diamond cubic Si, tin at a substitutional site adjacent to nickel in an interstitial position (Sn_Si–Ni_i), charge +1, spin 1/2, about Cs symmetry, nucleus: Si with 4 Si at 2.34 to 2.47 Å and 1 Ni at 2.37 Å, 2.37 Å from the atom with the most spin, mean of 2 alike | PBEsol on HSE06 geometries (remark: sensitive to the k-mesh) | atomic spin population (Voronoi partitioning) 0.015 electrons
amorphous InGaZnO_x (In/Ga/Zn molar ratio 5/1/6), In atom (bonded to 3 O; to 4 O without the defect; 1.88 Å from the defect) at an O vacancy holding one H (charge -1; as H on metal; the missing O was bonded to 2 In and 2 Zn; nearest metals Zn at 1.8 Å, In at 1.9 Å, In at 1.9 Å, Zn at 2.5 Å and Zn at 3.1 Å) | DFT-r2SCAN (remark: such values missed their lab check, which had only other elements; a learned potential made the glass; the structure isn't a minimum in HSE06; metals trap two of the electrons, and in HSE06 such forms are almost never as stable as charge +1; the sign means little, as η is near 1) | nuclear quadrupole interaction constant C_Q(¹¹⁵In) -60 MHz | EFG tensor asymmetry 0.91
α-quartz SiO2(10-10) with 7.6 vicinal silanols per nm², after adsorbing 3.1 HCl per nm², removal of one surface atom as H2O(g), 1.31 nm² cell | r2SCAN+rVV10 (remark: not checked against measurements; an upper bound) | removal energy of the most easily removed site found, with surface species providing any ligands 0.99 eV
monoclinic HfO2, substitutional carbon impurity at the oxygen site adjacent to an oxygen monovacancy (C_O–V_O), on the O site with 4 Hf neighbours at a mean 2.20 Å and the O site with 4 Hf neighbours at a mean 2.20 Å, net spin 1 μB at charge -1 and 0 μB at charge -2, in a metastable form at charge -1 | DFT-HSE06 (remark: such energies were too low in their lab check) | vertical emission energy for radiative electron capture at charge state -1 0.46 eV | vertical excitation energy from the defect level to the CBM, initial charge state -2 2.25 eV
clean Cu(111) surface, band of the symmetric C-H stretch of CH3 bonded to N (2 modes per cell) at the reacting site after the step SiMe3(NMe2) → SiMe3* + NMe2*, 0.9 nm² cell | DFT-PBEsol (remark: not checked against measurements; the product may have lower forms) | out-of-plane IR intensity per cell 0.2 km/mol
amorphous InGaO_x (In/Ga = 1/2), O atom (bonded to 1 In and 3 Ga at 1.91 to 2.16 Å), defect-free, quenched sample 5 | DFT-r2SCAN (remark: such values missed their lab check; a learned potential made the glass) | ¹⁷O quadrupolar coupling constant C_Q -1.84 MHz | EFG tensor asymmetry 0.52
beta-Ga2O3, substitutional carbon impurity at the oxygen site adjacent to a substitutional iron impurity at the gallium site (C_O–Fe_Ga), in its lowest form at each charge | DFT-HSE06 (remark: the supercell may bias an open shell's anisotropy; not checked against measurements) | algebraically smallest eigenvalue of P_ij, the elastic dipole tensor, in the +1 charge state with E_F at the valence-band edge (positive if the crystal expands) -4.8 eV | middle principal elastic dipole moment at charge +1, Fermi level at VBM (sign convention: positive expands the crystal) 10.2 eV | elastic dipole tensor, max. principal value (q = +1, E_F at VBM, > 0 for expansion) 11.6 eV
alpha-GaN, gallium monovacancy adjacent to fluorine in an interstitial position (V_Ga–F_i), net spin 2 μB at charge 0 and 1 μB at charge -1 | HISS (remark: the same atoms are lower as another defect; the spin is unsure; such values missed their lab check) | PL FWHM (0 K, electron capture, initial charge 0) 0.44 eV | emission linewidth at 0 K for hole capture by the -1 charge state 0.43 eV
Ag at the Σ3 (111)[1-10] STGB in bcc W, substituting for W, 1.44 solute atoms per nm² | LAK + Landauer transport (remark: the same calculation in r2SCAN missed its lab check on pure metals' clean boundaries; the functionals differ widely on the added resistance; may not be converged) | segregation-induced change in GB specific resistance -0.19 fΩ m² | Sharvin-corrected specific resistance 1.48 fΩ m² | mean electron reflection probability 52.2 % | specific Landauer conductance (per unit area) 0.3523 ×10¹⁵ S/m²
NH2 adlayer on Al-terminated Ni2Al3(10-11), 1.21 nm² cell | rev-vdW-DF2 (remark: not checked against measurements; the surface itself rearranges) | average formation energy per adsorbate with respect to NH3 and H2 gases, 10.8 adsorbates/nm² -0.96 eV | average formation energy per adsorbate with respect to NH3 and H2 gases, 11.6 adsorbates/nm² -0.87 eV | average formation energy per adsorbate with respect to NH3 and H2 gases, 13.2 adsorbates/nm² -0.72 eV
wet-etch step in which aqueous OH⁻ breaks the Al-P bond of the AlP cluster model AlCl2(H2O)-PH2, 3 further explicit waters, etchant at 1 mol/L, an alternative to the lowest path found, hydrolysis | LC-ωPBE-D3(BJ)/SMD//B3LYP-D4 (remark: this method missed its lab check; the metal has fewer neighbors than in many solids, so may react far more easily than its film; the metal may hold too few waters; ωB97M-V's barriers on metals are below measured ones) | ΔG‡ at 25 °C (maximum rise in G from the reactants or any prior minimum) 57.7 kJ mol⁻¹
clean Pt(111) surface, C atom (in C9H15Pt; bonded to 3 H and Pt; 5.7 Å above the adsorbate-free surface's top heavy atom) of the adsorbed product of the step Pt(MeCp)Me3 → C9H15Pt* + H* (Pt(MeCp)Me3 dissociates at a C-H bond of the ring's methyl), coverage 0.94 per nm² | r2SCAN ΔSCF on r2SCAN+rVV10 geometries (remark: its lab check passed, but had no case like this; the program warned about the relaxation's electronic state; the product may have lower forms; a charge-transfer final state, so the main line may lie higher) | C 1s BE (vs. E_F, one-point calibration to experiment) 283.84 eV
SiO2/Si0.75Ge0.25(110) strained to Si, added F atom (bonded to 1 Si at 1.58 Å; 5.8 Å into the amorphous SiO2 from the interface) at an O dangling bond (backed by one Si) with F in place of the O (charge 0; 5.8 Å into the amorphous SiO2 from the interface) in a stack | PBEsol ΔSCF on HSE06 geometries (remark: atoms' shifts narrowly missed their lab check; one small model of the interface) | F 1s BE referenced to the Si0.75Ge0.25 VBM (calibrated to a single experimental peak) 686.97 eV
atomic H adsorbed on Si-terminated Mo3Si(110) precovered with 14.8 F per nm², 1.35 nm² cell | r2SCAN+rVV10//rev-vdW-DF2 (remark: the same calculation in rev-vdW-DF2 missed its lab check on clean surfaces; the surface itself rearranges; the layer rearranges into a lower form than its reference; may include a further rebuilding of the surface) | ΔE_f (vs. H2(g)) -0.33 eV | change in E_ads with respect to the pristine surface (positive = less strongly bound) -0.19 eV
zinc blende SiGe [F-43m], substitutional gold impurity at the silicon site (Au_Si), an ordered alloy, in its lowest form at each charge | DFT-HSE06 (remark: the spin is unsure; not checked against measurements) | (+1/0) charge transition level above the VBM at -1.5% hydrostatic volume change 0.241 eV | (+1/0) charge transition level above the VBM at +1.5% hydrostatic volume change 0.242 eV | ε(+1/0) − E_VBM at -2% (001) biaxial strain, lowest-energy orientation 0.240 eV | ε(+1/0) − E_VBM at +2% (001) biaxial strain, lowest-energy orientation 0.011 eV | (+1/0) charge transition level above the VBM at +1% strain under uniaxial stress along [110], most favorable defect orientation 0.161 eV
zircon-type ZrSiO4, substitutional nitrogen impurity at the oxygen site adjacent to an oxygen monovacancy (N_O–V_O), charge +2, spin 1/2, about Cs symmetry, nucleus: O with 1 Si at 1.63 Å and 2 Zr at 2.10 to 2.37 Å, 2.94 Å from the atom with the most spin, mean of 2 alike | r2SCAN on HSE06 geometries | ¹⁷O NQCC -2.57 MHz | atomic spin population (Voronoi partitioning) 0.016 electrons
Cu(hfac)(cod)(ads) → Cu(cyclo[CCH2CH2CHCHCH2CH2CH])(hfac)(ads) + H(ads) on Al-terminated θ-CuAl2(001) bearing 1.6 CH3CH(CH2)CH3 per square nanometre, 1.83 nm² cell, cod: 1,5-cyclooctadiene, hfac: hexafluoroacetylacetonate | r2SCAN+rVV10//rev-vdW-DF2 (remark: the same calculation in rev-vdW-DF2 missed its lab check on clean surfaces' barriers; the surface itself rearranges; an adsorbed state may be short-lived; it may split as it lands; the layer has a lower arrangement that the search missed; the barrier may be too high, as the path starts above the reactants' lowest state; the barrier may be too low, as DFT didn't follow the whole path) | activation barrier relative to the adsorbed reactant 1.20 eV
wurtzite ZnO [P63mc], Tc on Zn's site, charge +2, spin 1/2, about Cs symmetry, nucleus: Zn with 4 O at 1.97 to 2.02 Å, 3.42 Å from the atom with the most spin | DD-PBE0 on HSE06 geometries (remark: the ground state is unsure; the isotropic part lacks core polarization) | isotropic hyperfine coupling constant of ⁶⁷Zn 7.46 MHz | b(⁶⁷Zn) (hyperfine convention A∥ = a + 2b) 0.49 MHz
CH3CH(CH3)OH adsorbed on Ru(0001) precovered with 1.3 cod per nm², 1.59 nm² cell, cod: 1,5-cyclooctadiene | r2SCAN+rVV10//rev-vdW-DF2 (remark: the same calculation in rev-vdW-DF2 missed its lab check on clean surfaces) | adsorption energy ΔE_ads (exothermic negative) -0.92 eV
Si (Fd-3m) with N on 0.463% of the Si sites (2.3×10²⁰ cm⁻³), periodic array of neutral dopants, at the undoped r2SCAN lattice, a competing form, site symmetry -43m | DFT-r2SCAN (remark: not checked against measurements) | energy with respect to the energetically favoured geometry of site symmetry 3m 0.25 eV | average distance from N to its nearest neighbors 2.032 angstrom | distance of N from the ideal lattice position 0.00 angstrom
wurtzite AlN [P63mc], Mg on Al's site next to S on N's site, charge +1, spin 1/2, about Cs symmetry, nucleus: Al with 4 N at 1.86 to 1.96 Å, 1.96 Å from the atom with the most spin | DFT-HSE06 | ²⁷Al quadrupolar coupling constant 10.9 MHz | asymmetry parameter of the electric-field-gradient (EFG) tensor 0.23 | atomic spin population (Voronoi partitioning) 0.003 electrons | s contribution to the site's PAW-sphere spin magnetisation -0.003 electrons | PAW-sphere p spin population of the atom -0.001 electrons | N_d↑ − N_d↓ in the atom's PAW sphere 0.005 electrons
amorphous InGaZnO_x (In/Ga/Zn molar ratio 2/3/1), metal with a share of the trapped electrons at interstitial H (charge -1; with two electrons trapped on metals) | LAK on r2SCAN geometries (remark: such values missed their lab check; a learned potential made the glass; some sites may ionize in a larger cell; some sites aren't minima in HSE06; most sites include a lasting rearrangement of the glass; most sites are probably less stable than at charge +1) | mean absolute ⁷¹Ga quadrupolar coupling constant C_Q over 20 sites where that atom is Ga 24.0 MHz | minimum magnitude of C_Q(⁷¹Ga) over 20 such Ga sites 11.4 MHz | absolute ⁷¹Ga C_Q (highest of 20 sites where that metal is Ga) 39.2 MHz | 1σ site-to-site scatter of the unsigned ⁷¹Ga quadrupole coupling C_Q (e²qQ/h) for 20 sites where the atom in question is Ga 7.3 MHz
5-fold site on the ScF3(100) surface, ligand transfer F* + SiCl3(CH3) → Cl* + SiFCl2(CH3), which hands Cl to a top Sc atom (originally bonded to 5 F), 1.62 nm² cell | r2SCAN+rVV10 | zero-point energy contribution to the activation energy from the adsorbed state -0.01 eV | zero-point correction to the apparent activation barrier, measured from the separated reactants 0.02 eV | ΔZPE of adsorption before reaction 0.02 eV | zero-point contribution to the reaction energy with reactants and products both at infinite separation 0.01 eV
corundum (Al2O3), substitutional calcium impurity at the aluminum site (Ca_Al), charge +1, spin 1, about C1 symmetry, nucleus: Al with 6 O at 1.80 to 2.05 Å, 2.0 Å from the atom with the most spin, mean of 2 alike | DD-PBE0 on HSE06 geometries | ²⁷Al quadrupolar coupling constant 5.26 MHz | atomic spin population (Voronoi partitioning) -0.008 electrons
Zn-doped rock-salt CaO (1 Zn replacing Ca in 16 formula units), stress-free, space group Im-3m, pseudocubic axes a ≤ b ≤ c | DFT-PBEsol (remark: the same calculation in PBEsol on the r2SCAN+rVV10 structure missed its lab check; functionals give different space groups) | optical dielectric constant along the a axis 3.96 | ion-clamped dielectric constant along b 3.96 | optical-frequency dielectric constant for E ∥ c 3.96
amorphous InGaO_x (In/Ga = 2/1), random O atom, defect-free | LAK with a full core hole on r2SCAN geometries (remark: such values missed their lab check; a learned potential made the glass) | O K-edge XAS centroid (528–548 eV, 1 eV broadening, calibrated to the measured ZnO peak, averaged over the 12 O sites bonded to 4 In) 538.28 eV | normalized first moment of the O K-edge XAS (528 to 548 eV, 1 eV broadening, aligned to the measured ZnO peak), averaged across the 6 sites with bonds to 1 In and 2 Ga 538.66 eV
Ru in place of one Ti atom 0.4 Å below the Si/Ti-terminated TiSi(210) surface, axes b < c < a | BEEF-vdW on rescaled rev-vdW-DF2 geometries (remark: the same calculation in rev-vdW-DF2 missed its lab check on pure metals) | substitutional formation energy E_form (Ru supplied by solid ruthenium, Ti removed to solid titanium) 0.23 eV | E_seg (vs. equivalent site 5.1 Å deep, negative when this site is preferred) -1.01 eV
diffusion of N along the Mo(110)–Ru(0001) coincidence boundary, matched at 15:16 surface cells, rotated by 24.7°, Ru strained by 3% and 0.9% | DFT-PBEsol (remark: the same calculation in r2SCAN missed its lab check; an idealized interface) | solute segregation energy from the preferred site in bulk molybdenum (negative for binding) -0.83 eV
a free-standing (011) film of 8 cation layers cut from polar orthorhombic (Pca21) ZrO2, polar axis c, with 3 HCl taken up on each face per 38 Å² cell | r2SCAN+rVV10 (remark: not checked against measurements; it may have no barrier to the lower form; only metastable) | d_avg(H2O–cation) for 1-coordinate H2O at the negative polar surface 2.25 angstrom | average Bader charge of H2O coordinated to 1 cation on the negatively polarized surface 0.03 e
single Re adatom on diamond(111) with one H on each top C atom | DFT-PBEsol (remark: the same calculation in r2SCAN+rVV10 missed its lab check on barriers; it may desorb before it hops; the adatom is metastable, as it's lower once it enters or rearranges the surface; it may sink or react before it hops; it has partly or wholly broken a bond of the surface; assumes that the spin changes freely along the path) | adatom migration barrier for hopping in the most favorable direction 1.800 eV
otherwise H-covered Ge(001)-2×1, reaction PHC(CH3)3* → PH2* + CH2C(CH3)2(g) (β-hydride elimination; the group's β H atom goes to the P atom that bore the alkyl) at the two atoms of one dimer (Ge-PHC(CH3)3 and Ge-H), 2.56 nm² cell | transition-state theory on rev-vdW-DF2//r2SCAN+rVV10 (remark: not checked against measurements; a lower path may exist; its electronic state is in doubt) | log₁₀ of the first-order rate constant for barrier crossing at 300 °C, in s⁻¹ -5.6 | log₁₀ of the first-order rate constant for barrier crossing at 400 °C, in s⁻¹ -2.5 | log₁₀ of the first-order rate constant for barrier crossing at 500 °C, in s⁻¹ -0.3
amorphous InGaZnO_x (In/Ga/Zn molar ratio 3/1/1), O atom (neighbours Ga at 1.90 Å (which has 4 O), Zn at 2.01 Å (4 O), In at 2.17 Å (5 O), In at 2.28 Å (6 O)), defect-free, quenched sample 6, 1 eV broadening, energy scale calibrated to ZnO's measured peak | r2SCAN with half a core hole (remark: not checked against measurements; a learned potential made the glass) | σ_peak (O K-edge absorption, 1st of 2 peaks) 1.51 Mb | σ_peak (O K-edge, 2nd of 2 peaks) 0.89 Mb